Calculated properties

Formula; Symmetry; System; Functional; Result
BaMgAl; I4/mmm; -; DFT-HSE06; bulk elastic modulus 25 GPa
Zn2Ga2O5; R3m; +3% biaxial strain in the (10-10) plane, other dimensions held; DD-r²SCANH+SOC; calculated energy gap 3.6 eV